Simulation summary

formula  symmetry  theory  total magnetic moment per atom [μB/atom]
monoclinic MnKRbF5  C2/m  DFT-r2SCAN  0.5